crystal, space group, functional, result
EuCuSF, P4/nmm, DFT (r2SCAN), "rms displacement at 298 K (F, c) 0.103 Å; rms displacement at 298 K (F, perpendicular to c) 0.094 Å"
Sr2Ni(SeO3)2Cl2, P21/c, r2SCAN+U, "rms displacement at 298 K (Se, a) 0.081 Å; rms displacement at 298 K (Se, b) 0.095 Å; rms displacement at 298 K (Se, c) 0.087 Å; rms displacement at 298 K (Cl, a) 0.126 Å; rms displacement at 298 K (Cl, b) 0.110 Å; rms displacement at 298 K (Cl, c) 0.119 Å"
BaLu2Te4, Pnma, r2SCAN+rVV10, "rms displacement at 298 K (Ba, a) 0.111 Å; rms displacement at 298 K (Ba, b) 0.098 Å; rms displacement at 298 K (Ba, c) 0.111 Å; rms displacement at 298 K (Lu, a) 0.103 Å; rms displacement at 298 K (Lu, b) 0.097 Å; rms displacement at 298 K (Lu, c) 0.098 Å"
Ba5(BO3)3(CN), C2221, DFT (r2SCAN), "rms displacement at 298 K (Ba, a) 0.096 Å; rms displacement at 298 K (Ba, b) 0.105 Å; rms displacement at 298 K (Ba, c) 0.102 Å; rms displacement at 298 K (B, a) 0.090 Å; rms displacement at 298 K (B, b) 0.099 Å; rms displacement at 298 K (B, c) 0.097 Å"
wurtzite AsGa, -, DFT (r2SCAN), "rms displacement at 298 K (Ga, c) 0.091 Å; rms displacement at 298 K (Ga, perpendicular to c) 0.090 Å; rms displacement at 298 K (As, c) 0.082 Å; rms displacement at 298 K (As, perpendicular to c) 0.083 Å"
CrO6TeY, P-31c, r2SCAN+U, "rms displacement at 298 K (O, c) 0.079 Å; rms displacement at 298 K (O, perpendicular to c) 0.074 Å"
NiPtF6, P-31c, r2SCAN+U, "rms displacement at 298 K (Ni, c) 0.077 Å; rms displacement at 298 K (Ni, perpendicular to c) 0.080 Å; rms displacement at 298 K (Pt, c) 0.066 Å; rms displacement at 298 K (Pt, perpendicular to c) 0.070 Å; rms displacement at 298 K (F, c) 0.107 Å; rms displacement at 298 K (F, perpendicular to c) 0.098 Å"
C16H12N2O2, P-1, r2SCAN+rVV10, "rms displacement at 298 K (O, a) 0.166 Å; rms displacement at 298 K (O, b) 0.174 Å; rms displacement at 298 K (O, c) 0.174 Å; rms displacement at 298 K (N, a) 0.154 Å; rms displacement at 298 K (N, b) 0.145 Å; rms displacement at 298 K (N, c) 0.140 Å"
Y3GaO6, Cmc21, DFT (r2SCAN), "rms displacement at 298 K (O, a) 0.079 Å; rms displacement at 298 K (O, b) 0.076 Å; rms displacement at 298 K (O, c) 0.074 Å"
PbSeO4, P21/c, DFT (r2SCAN), "rms displacement at 298 K (Pb, a) 0.115 Å; rms displacement at 298 K (Pb, b) 0.114 Å; rms displacement at 298 K (Pb, c) 0.120 Å; rms displacement at 298 K (Se, a) 0.093 Å; rms displacement at 298 K (Se, b) 0.092 Å; rms displacement at 298 K (Se, c) 0.092 Å"
SnB4S7, Pmn21, DFT (r2SCAN), "rms displacement at 298 K (S, a) 0.074 Å; rms displacement at 298 K (S, b) 0.077 Å; rms displacement at 298 K (S, c) 0.074 Å"
HfO4Zr, I41md, DFT (r2SCAN), "rms displacement at 298 K (Hf, c) 0.068 Å; rms displacement at 298 K (Hf, perpendicular to c) 0.069 Å; rms displacement at 298 K (Zr, c) 0.065 Å; rms displacement at 298 K (Zr, perpendicular to c) 0.068 Å; rms displacement at 298 K (O, c) 0.073 Å; rms displacement at 298 K (O, perpendicular to c) 0.091 Å"
At2Sn2Te, R-3m, r2SCAN+rVV10, "rms displacement at 298 K (Sn, c) 0.151 Å; rms displacement at 298 K (Sn, perpendicular to c) 0.135 Å; rms displacement at 298 K (Te, c) 0.114 Å; rms displacement at 298 K (Te, perpendicular to c) 0.105 Å; rms displacement at 298 K (At, c) 0.133 Å; rms displacement at 298 K (At, perpendicular to c) 0.132 Å"
VO2(M1), P21/c, r2SCAN+U, "rms displacement at 298 K (V, a) 0.072 Å; rms displacement at 298 K (V, b) 0.069 Å; rms displacement at 298 K (V, c) 0.064 Å; rms displacement at 298 K (O, a) 0.072 Å; rms displacement at 298 K (O, b) 0.074 Å; rms displacement at 298 K (O, c) 0.072 Å"
Au2Ba5O8, I4/mmm, DFT (r2SCAN), "rms displacement at 298 K (Ba, c) 0.108 Å; rms displacement at 298 K (Ba, perpendicular to c) 0.098 Å; rms displacement at 298 K (Au, c) 0.078 Å; rms displacement at 298 K (Au, perpendicular to c) 0.074 Å; rms displacement at 298 K (O, c) 0.103 Å; rms displacement at 298 K (O, perpendicular to c) 0.093 Å"
CrMnO6Y2, P21/c, r2SCAN+U, "rms displacement at 298 K (Y, a) 0.068 Å; rms displacement at 298 K (Y, b) 0.066 Å; rms displacement at 298 K (Y, c) 0.061 Å; rms displacement at 298 K (Mn, a) 0.058 Å; rms displacement at 298 K (Mn, b) 0.057 Å; rms displacement at 298 K (Mn, c) 0.061 Å"
BaS4Sc2, Cmcm, DFT (r2SCAN), "rms displacement at 298 K (S, a) 0.087 Å; rms displacement at 298 K (S, b) 0.093 Å; rms displacement at 298 K (S, c) 0.091 Å"
Li3S3Sb, Pna21, DFT (r2SCAN), "rms displacement at 298 K (Li, a) 0.160 Å; rms displacement at 298 K (Li, b) 0.149 Å; rms displacement at 298 K (Li, c) 0.185 Å; rms displacement at 298 K (Sb, a) 0.111 Å; rms displacement at 298 K (Sb, b) 0.114 Å; rms displacement at 298 K (Sb, c) 0.113 Å"
Hf3AlN, Cmcm, DFT (r2SCAN), "rms displacement at 298 K (Hf, a) 0.057 Å; rms displacement at 298 K (Hf, b) 0.060 Å; rms displacement at 298 K (Hf, c) 0.059 Å; rms displacement at 298 K (Al, a) 0.080 Å; rms displacement at 298 K (Al, b) 0.068 Å; rms displacement at 298 K (Al, c) 0.065 Å"
Mg2MoN4Sr, Pmn21, DFT (r2SCAN), "rms displacement at 298 K (Sr, a) 0.079 Å; rms displacement at 298 K (Sr, b) 0.105 Å; rms displacement at 298 K (Sr, c) 0.087 Å; rms displacement at 298 K (Mg, a) 0.082 Å; rms displacement at 298 K (Mg, b) 0.082 Å; rms displacement at 298 K (Mg, c) 0.083 Å"
CdGe2O5, P-1, DFT (r2SCAN), "rms displacement at 298 K (O, a) 0.078 Å; rms displacement at 298 K (O, b) 0.081 Å; rms displacement at 298 K (O, c) 0.082 Å"
B4NiY, I4/mmm, DFT (r2SCAN), "rms displacement at 298 K (Y, c) 0.062 Å; rms displacement at 298 K (Y, perpendicular to c) 0.062 Å; rms displacement at 298 K (Ni, c) 0.065 Å; rms displacement at 298 K (Ni, perpendicular to c) 0.053 Å; rms displacement at 298 K (B, c) 0.060 Å; rms displacement at 298 K (B, perpendicular to c) 0.065 Å"
BiInO8Ta2, P-1, DFT (r2SCAN), "rms displacement at 298 K (Ta, a) 0.058 Å; rms displacement at 298 K (Ta, b) 0.061 Å; rms displacement at 298 K (Ta, c) 0.059 Å; rms displacement at 298 K (O, a) 0.080 Å; rms displacement at 298 K (O, b) 0.082 Å; rms displacement at 298 K (O, c) 0.084 Å"
Al3Mg2S8Ti, R-3m, DFT (r2SCAN), "rms displacement at 298 K (Mg, c) 0.097 Å; rms displacement at 298 K (Mg, perpendicular to c) 0.096 Å; rms displacement at 298 K (Al, c) 0.096 Å; rms displacement at 298 K (Al, perpendicular to c) 0.095 Å; rms displacement at 298 K (Ti, c) 0.084 Å; rms displacement at 298 K (Ti, perpendicular to c) 0.095 Å"
CaCrP2O7, P-1, r2SCAN+U, "rms displacement at 298 K (P, a) 0.070 Å; rms displacement at 298 K (P, b) 0.067 Å; rms displacement at 298 K (P, c) 0.078 Å; rms displacement at 298 K (O, a) 0.093 Å; rms displacement at 298 K (O, b) 0.090 Å; rms displacement at 298 K (O, c) 0.105 Å"
Cu11O26V6, P-1, DFT (r2SCAN), "rms displacement at 298 K (Cu, a) 0.103 Å; rms displacement at 298 K (Cu, b) 0.095 Å; rms displacement at 298 K (Cu, c) 0.071 Å; rms displacement at 298 K (V, a) 0.074 Å; rms displacement at 298 K (V, b) 0.075 Å; rms displacement at 298 K (V, c) 0.066 Å"
stannite-type CoCu2S4Si, -, DFT (r2SCAN), "rms displacement at 298 K (S, c) 0.085 Å; rms displacement at 298 K (S, perpendicular to c) 0.087 Å"
SrBr2·H2O, Pnma, DFT (r2SCAN), "rms displacement at 298 K (H, a) 0.265 Å; rms displacement at 298 K (H, b) 0.270 Å; rms displacement at 298 K (H, c) 0.271 Å; rms displacement at 298 K (Br, a) 0.134 Å; rms displacement at 298 K (Br, b) 0.136 Å; rms displacement at 298 K (Br, c) 0.139 Å"
O6RhSr3Tb, R-3c, DFT (r2SCAN), "rms displacement at 298 K (Sr, c) 0.074 Å; rms displacement at 298 K (Sr, perpendicular to c) 0.075 Å; rms displacement at 298 K (Tb, c) 0.057 Å; rms displacement at 298 K (Tb, perpendicular to c) 0.065 Å; rms displacement at 298 K (Rh, c) 0.052 Å; rms displacement at 298 K (Rh, perpendicular to c) 0.058 Å"
BaYAgSe2S, Cmcm, r2SCAN+rVV10, "rms displacement at 298 K (Y, a) 0.083 Å; rms displacement at 298 K (Y, b) 0.096 Å; rms displacement at 298 K (Y, c) 0.084 Å; rms displacement at 298 K (Se, a) 0.095 Å; rms displacement at 298 K (Se, b) 0.093 Å; rms displacement at 298 K (Se, c) 0.095 Å"
BO5SiY, P31, DFT (r2SCAN), "rms displacement at 298 K (Y, c) 0.078 Å; rms displacement at 298 K (Y, perpendicular to c) 0.064 Å; rms displacement at 298 K (Si, c) 0.056 Å; rms displacement at 298 K (Si, perpendicular to c) 0.059 Å; rms displacement at 298 K (B, c) 0.063 Å; rms displacement at 298 K (B, perpendicular to c) 0.066 Å"
Cu6La4MnS10, P-1, DFT (r2SCAN), "rms displacement at 298 K (Mn, a) 0.162 Å; rms displacement at 298 K (Mn, b) 0.137 Å; rms displacement at 298 K (Mn, c) 0.109 Å; rms displacement at 298 K (S, a) 0.094 Å; rms displacement at 298 K (S, b) 0.088 Å; rms displacement at 298 K (S, c) 0.088 Å"